Calculated properties

crystal & symmetry & case & method & remark & result \\
\hline
IrSi & Pnma & vacancy-mediated Os diffusion, Ir-substitutional, in a pair with V_Ir, axes chosen so that c > a > b & r2SCAN & this method missed its lab check; an upper bound & extrinsic diffusion activation energy (fixed vacancy concentration) 3.01 eV \\
surface reaction Mo(CH$_2$CHCHCH$_2$)$_3$_ads → Mo(CH$_2$CHCHCH$_2$)$_2$(CH$_2$CHCHCH)_ads + H_ads on Mo(110) with 9.1 × 10¹⁴ cm⁻² of preadsorbed NH & - & in-plane cell area 1.75 nm² & harmonic transition-state theory on r²SCAN+rVV10//rev-vdW-DF2 & the same calculation in rev-vdW-DF2 missed its lab check on clean surfaces' barriers; the layer has a lower arrangement that the search missed; the barrier may be too low, as DFT didn't follow the whole path; any barrier to entering the layer is left out; may be too fast, as any rise to the separated fragments isn't counted & log10(s$_r$) at 300 °C, with s$_r$ the reactive sticking coefficient without blocking by the layer 0.0 \\
Si0.5Ge0.5(100)-(2×1), with one H on each dimer atom & - & Cl atom (in Cl3In; bonded to In; one of 2 alike) of reacted InCl3 (inserted into a surface Ge-Si bond), coverage 0.82 per nm² & HSE06 ΔSCF on r²SCAN+rVV10 geometries & not checked against measurements; one random arrangement of the alloy; other products may be lower & ΔBE(Cl 2p3/2) vs. Cl bonded to In in InCl$_3$(g) -3.24 eV \\
Ru & P63/mmc & randomly placed S atoms on Ru sites, 12.0 per 100 lattice sites & LDA on PBEsol geometries & many defects may have changed form on relaxing & N(E$_F$) 0.86 states/(eV atom) \\
near-interface oxygen vacancy in a-Y$_2$O$_3$/a-SiO$_2$ & - & at a depth of 5.6 Å in amorphous SiO$_2$ from interface 1, 2-fold coordinated by Si & r2SCAN & one site in one model; a metastable level in HSE06; includes a wider rearrangement of the stack; an unsure charge correction; the same calculation in HSE06 missed its lab check & E$_t$ − E$_v$ (+2/+1), a-Y$_2$O$_3$ 1.91 eV \\
hexagonal La$_2$O$_3$ & - & Al dopant on a La site next to a vacant O site (Al$_{La}$–Va$_{O}$), -2 charge state, total spin 1, O site with 4 bonds to La averaging 2.39 Å, approximate point group C1 & PBEsol on HSE06 geometries & the ground state is unsure; probably depends on the cell's size & sum of Al atomic spin populations 0.00 electrons; sum of La atomic spin populations 1.21 electrons; sum of O atomic spin populations 0.79 electrons \\
Ga$_2$O$_3$ in the amorphous phase & - & O atom (bonded to 3 Ga; to 2 Ga without the defect; 3.27 Å from the defect) at an O vacancy holding two H (charge 0; as two H on metals; the missing O was bonded to 3 Ga; nearest metals Ga at 1.6 Å, Ga at 2.0 Å, Ga at 2.1 Å, Ga at 3.0 Å and Ga at 3.6 Å) & HSE06 on r²SCAN geometries & such values missed their lab check; a learned potential made the glass & electric quadrupole coupling constant C_Q of the O-17 nucleus 4.84 MHz \\
SiI$_2$N(C(CH$_3$)(NCH(CH$_3$)$_2$))(CH(CH$_3$)$_2$)(ad) on the (110) face of CoSi$_2$ ending in a mixed Co–Si layer & - & - & rev-vdW-DF2 & - & net Bader charge of the adsorbate -0.28 e; adsorption-induced work function change at a coverage of one adsorbate per 1.62 nm² -0.92 eV; maximum harmonic vibrational wavenumber of the adsorbate 3123 cm-1 \\
Ge$_4$SeS$_3$ & P$\bar{1}$ & Ca dopant on a Ge site (Ca$_{Ge}$), ordered alloy, Wyckoff position 2i, coordinated by 3 S at a mean distance of 2.44 Å, growth conditions minimizing its formation energy, μ_Ca = -4.42 eV and μ_Ge = 0 eV referenced to the elemental phases & r²SCAN+rVV10 with HSE06 band edges & not checked against measurements & ΔE$_f$(q = 0) with the Fermi energy at the VBM 0.62 eV; formation energy for E$_F$ in the middle of the band gap 0.62 eV \\
monoclinic Hf$_{0.5}$Zr$_{0.5}$O$_2$, space group P21/c, doped with barium (6.25% of cation sites) and containing 3.12% compensating oxygen vacancies & - & 0% biaxial strain relative to the polar phase's (001) plane, lowest-energy orientation for this phase, one Hf$_{15}$Zr$_{15}$Ba$_2$O$_{62}$ SQS cell & PBEsol & not checked against measurements & ΔE relative to the polar Pca2_1 film -24.0 meV per formula unit \\
low-density amorphous InGaZnO$_4$ (4.75 g/cm³) & - & O atom (neighbours Ga at 1.82 Å (which has 4 O), Ga at 1.83 Å (4 O); 3.11 Å from the defect) at an O vacancy (charge 0; the missing O was bonded to 2 In, 1 Ga and 1 Zn; nearest metals Ga at 2.0 Å, Zn at 2.5 Å, In at 2.6 Å, In at 2.9 Å and Zn at 3.3 Å), 1 eV broadening applied, energy calibrant: measured ZnO peak & r²SCAN with half a core hole & such values missed their lab check; a learned potential made the glass & leading-edge position of the O K-edge XAS at σ$_{abs}$ = 0.25 Mb 531.05 eV; centroid energy of the O K-edge absorption spectrum between 528 and 548 eV 538.75 eV; O K-edge XAS peak position (1st of 2 peaks) 535.7 eV; energy of the 2nd of 2 peaks in the O K-edge XANES 541.4 eV \\
amorphous Ga-Zn-O with Ga:Zn = 1:1 & - & O atom (bonded to 2 Ga and 1 Zn; 3.53 Å from the defect) at interstitial H (charge +1; as a hydroxyl; nearest metals Ga at 2.4 Å, Zn at 2.6 Å, Ga at 3.2 Å, Zn at 3.4 Å and Zn at 3.6 Å) & LAK on r²SCAN geometries & such values missed their lab check; a learned potential made the glass; includes a lasting rearrangement of the glass & electric quadrupole coupling constant C_Q of the O-17 nucleus 3.97 MHz \\
clean, symmetrically dimerized (2×1) diamond(100) surface & - & C atom (in C8H23HfN4; bonded to 2 H and N, and to C of the surface) of reacted Hf(NMe2)4 (split into C8H23HfN4 (on C) and H (on C)), 0.99 nm⁻² coverage & HSE06 ΔSCF on r²SCAN+rVV10 geometries & its lab check passed, but had no case like this; other products may be lower & binding energy E$_b$ of the carbon 1s level with respect to the vacuum level of the surface without adsorbates (calibrated to one measured line) 291.22 eV; XPS chemical shift of C 1s from the substrate component 0.22 eV \\
amorphous In-Ga-Zn oxide (In:Ga:Zn = 4:1:1) & - & H atom (neighbours In at 1.86 Å (which has 5 O), In at 1.89 Å (5 O); nearest O at 2.33 and 2.45 Å) at an O vacancy with one H 4.1 Å away (charge -1; as H on metal; the missing O was bonded to 3 In and 1 Ga; the metals nearest to the vacant site are In at 1.6 Å, In at 1.7 Å, In at 2.5 Å, In at 3.3 Å and In at 3.4 Å) & r2SCAN & such values missed their lab check, which had only other elements; a learned potential made the glass; it may ionize in a larger cell; metals trap two of the electrons, and in HSE06 such forms are almost never as stable as charge +1 & electric quadrupole coupling constant C_Q of the ²H nucleus 0.051 MHz; asymmetry η$_Q$ of the quadrupole coupling tensor 0.57 \\
wurtzite ZnO & - & Mo dopant on a Zn site (Mo$_{Zn}$), spin magnetic moments of 0 and 1 μB in charge states +4 and +3, respectively & HISS + one-dimensional multiphonon theory with HSE06 coupling & an unsure charge correction; from an extrapolated curve; other routes probably dominate; such values missed their lab check badly, and real capture can be far faster & direct non-radiative multiphonon capture cross-section for electrons at 300 K, defect initially in charge state +4 2.7e-22 cm² \\
Al2O3 & R-3c & cleavage on the (01-11) plane, corundum-type structure, a corrugated cut whose sides interlock by 0.44 Å, with O outermost on both sides & r2SCAN & this cut was chosen for its relaxed work, and a flat one may break fewer bonds & rigid decohesion energy at an opening of 1.4 Å 5.083 J m⁻²; rigid decohesion energy at an opening of 1.9 Å 5.865 J m⁻²; rigid decohesion energy at an opening of 2.6 Å 6.358 J m⁻²; rigid decohesion energy at an opening of 3.6 Å 6.585 J m⁻²; ideal work of separation (rigid, fully separated) 6.662 J m⁻² \\
a-InGaZnO (In:Ga:Zn = 2:3:1) & - & O atom (bonded to 1 In and 2 Ga at 1.82 to 2.11 Å), sample 4, generated by quenching, no defect introduced & LAK on r²SCAN geometries & such values missed their lab check; a learned potential made the glass & electric quadrupole coupling constant C_Q of the O-17 nucleus 4.28 MHz \\
ferroelectric orthorhombic HfO$_2$ & - & Sc dopant on a Hf site next to a vacant O site (Sc$_{Hf}$–Va$_{O}$), S = 1/2 center of charge +2 and roughly C1 symmetry, on the O site coordinated by 3 Hf at 2.10 Å on average & HSE06 & the electron may be partly the host's own & sum of Hf atomic spin populations -0.03 electrons; sum of O atomic spin populations 1.04 electrons; sum of Sc atomic spin populations -0.01 electrons \\
Hf on W's site beside O on Se's site in free-standing monolayer 2H-WSe$_2$ & - & - & rev-vdW-DF2 & such values missed their lab check & (0/−) defect level above the top of the valence band 0.54 eV; (0/−) defect level below the bottom of the conduction band 1.06 eV; defect level ε(0/-1) with respect to the vacuum level -4.78 eV; (−/2−) defect level above the top of the valence band 1.47 eV; (−/2−) defect level below the bottom of the conduction band 0.13 eV; defect level ε(-1/-2) with respect to the vacuum level -3.84 eV \\
Ru$_2$Al$_3$ & I4/mmm & Ga dopant on an Al site (Ga$_{Al}$), lowest-energy inequivalent site, rich limits bounded by the elemental phases or spontaneous vacancy formation, competing compounds not considered & optB86b-vdW on r²SCAN geometries & not checked against measurements & Ga impurity formation energy in the Ru-rich limit, referenced to bulk Ga -0.54 eV; Ga impurity formation energy in the Al-rich limit, referenced to bulk Ga 0.58 eV \\
4H-SiC & - & Al dopant on a Si site next to a Be dopant on a Si site (Al$_{Si}$–Be$_{Si}$), 4H polytype, charge -1, spin 1, on the hexagonal site of Si and the hexagonal site of Si, about C1 symmetry, nucleus: Si with 4 C at 1.84 to 1.90 Å, 1.87 Å from the atom with the most spin & HSE06 & the ground state is unsure; the isotropic part lacks core polarization & isotropic hyperfine constant a(²⁹Si) 13.2 MHz; A$_{dip}$(²⁹Si) (A∥ = A$_{iso}$ + 2A_dip) -0.51 MHz \\
aqueous-phase ligand exchange [Sn(C$_6$H$_4$O$_2$)(H$_2$O)$_2$] + C$_6$H$_4$O$_2$²⁻ → [Sn(C$_6$H$_4$O$_2$)$_2$]²⁻ + 2 H$_2$O & - & ligand, in any protonation state: catecholate & PBE0-D3(BJ)/SMD//B3LYP-D4 with no outer waters & the same calculation in ωB97M-V/SMD missed its lab check; the method's mean absolute error on like measurements is 10.0 log units & binding constant expressed as log10 K at 25 °C 19.6 \\
ZB InP & - & Be dopant on an In site next to a P antisite on the In site (Be$_{In}$–P$_{In}$), charge +1, atom: P with 4 P at 2.24 to 2.26 Å, part of the defect & HSE06 ΔSCF on r²SCAN geometries & such values missed their lab check, which had only other elements; one k-point can split like atoms by about 0.3 eV & ΔE$_B$(P 2p) relative to the perfect crystal 3.53 eV \\
TiSi & Pnma & vacancy-mediated Sc diffusion, on the Ti site, paired with a V_Ti, axes b < c < a, rich limits from the pure elements or spontaneous vacancy formation, competing phases ignored & optB86b-vdW on r²SCAN geometries & the same calculation in r2SCAN missed its lab check; diffusion in real samples may be far faster & activation energy for diffusion including vacancy formation in the titanium-rich limit 6.36 eV; activation energy for diffusion including vacancy formation in the silicon-rich limit 4.81 eV \\
a-InGaZnO (In:Ga:Zn = 5:1:6) & - & O atom (bonded to 1 In, 1 Ga and 2 Zn; 3.39 Å from the defect) at an O vacancy (charge 0; the missing O was bonded to 4 Zn; nearest metals Zn at 1.6 Å, Zn at 1.6 Å, Zn at 1.7 Å, Zn at 2.1 Å and Ga at 3.5 Å) & r2SCAN & such values missed their lab check; a learned potential made the glass & electric quadrupole coupling constant C_Q of the O-17 nucleus -1.51 MHz; asymmetry η$_Q$ of the quadrupole coupling tensor 0.78 \\
a-InGaZnO (In:Ga:Zn = 1:2:1) & - & O atom (bonded to 2 Ga and 1 Zn; 3.15 Å from the defect) at an O vacancy (charge 0; the missing O was bonded to 1 In, 1 Ga and 1 Zn; nearest metals Ga at 1.7 Å, Zn at 1.7 Å, In at 2.9 Å, Ga at 3.1 Å and Ga at 3.2 Å) & r2SCAN & not checked against measurements; a learned potential made the glass; includes a lasting rearrangement of the glass; with the core hole its sign may differ & initial-state O 1s core-level binding energy shift relative to the O average in the defect-free film 0.18 eV; O 1s binding energy shift in the initial-state approximation, relative to the same atom without the defect 0.04 eV \\
aqueous Ti-O scission with HCl as the etching species (Ti(OH)$_3$-OTi(OH)$_3$ cluster for TiO$_2$) & - & with 3 extra waters treated explicitly, 1 mol L⁻¹ preassembled etchant, metal first coordinates the incoming group & ωB97M-V/SMD//B3LYP-D4 & this method missed its lab check; includes the metal's uptake of water; the metal may hold too few waters; forms with a further bridge, which can be much lower, were left out & Gibbs free energy of the reactant complex relative to the separated reactants at 25 °C -38.2 kJ/mol; free energy of the Ti–Cl bond-forming transition state TS1 relative to the isolated reactants at 25 °C -22.8 kJ/mol; relative free energy of the pre-cleavage intermediate carrying a new non-aqua ligand on the metal (25 °C, sum of isolated reactants set to zero) -26.0 kJ/mol; Gibbs free energy of TS2 (Ti–O bond cleavage) relative to the separated reactants at 25 °C 5.9 kJ/mol; ΔG of the product complex vs. separated reactants (25 °C) -5.8 kJ/mol \\
rhombohedral BaTiO$_3$ & - & Ag dopant on a Ba site (Ag$_{Ba}$) & r²SCAN with HSE06 band edges + a polaron self-interaction correction & less sure for a partly filled d or f shell; a charge may not be stable; the host's gap is unsure; this method missed its lab check & (+/0) defect level above the top of the valence band 1.00 eV; (+/0) defect level below the bottom of the conduction band 2.96 eV; (0/−) defect level above the top of the valence band 1.02 eV; (0/−) defect level below the bottom of the conduction band 2.94 eV \\
Al(C2H5)3 adsorbed on Al/Rh-terminated RhAl(110) precovered with 9.9 F per nm² & - & 1.01 nm² cell & r²SCAN+rVV10//rev-vdW-DF2 & the same calculation in rev-vdW-DF2 missed its lab check on clean surfaces; the surface itself rearranges; the layer rearranges into a lower form than its reference; it may split as it lands; the layer has a lower arrangement that the search missed; the search may have missed a lower arrangement of the layer; may include a further rebuilding of the surface & energy of adsorption (negative = exothermic) -2.61 eV \\
SiO$_2$ & P4$_2$/mnm & rutile-type, pulled along [100] with all other stress components at zero & RPBE & - & tensile stress (true) at 1% extension 2.83 GPa; tensile stress (true) at 2.5% extension 6.80 GPa; tensile stress (true) at 5% extension 12.7 GPa; tensile stress (true) at 7.5% extension 17.6 GPa; tensile stress (true) at 10% extension 21.1 GPa \\
gaseous Ir(OMe) & - & name: methoxoiridium & binary-encounter-Bethe (BEB) theory on G0W0 levels//ωB97X-D3(BJ) & not checked against measurements & total electron impact ionisation cross-section at 8 eV 0.0108 Å²; total electron impact ionisation cross-section at 10 eV 0.592 Å²; total electron impact ionisation cross-section at 12 eV 1.65 Å²; total electron impact ionisation cross-section at 15 eV 3.39 Å²; total electron impact ionisation cross-section at 20 eV 6.11 Å²; total electron impact ionisation cross-section at 30 eV 9.58 Å² \\
Al$_2$O$_3$ on InGaZn$_4$O$_7$ (both amorphous) & - & O atom (bonded to 2 Al at 1.79 to 1.83 Å and 1 Zn at 2.11 Å; 4.1 Å from the defect's centre; 0.6 Å into the amorphous Al2O3 from the interface) at an O vacancy with 2 N in place of 2 O beside it (charge +2; 1.2 Å into the amorphous Al2O3 from the interface) in a stack & r²SCAN ΔSCF on HSE06 geometries & atoms' shifts narrowly missed their lab check; one small model of the interface; includes a wider rearrangement of the stack & O 1s binding energy shift relative to the average inside the defect-free amorphous Al$_2$O$_3$ 0.53 eV \\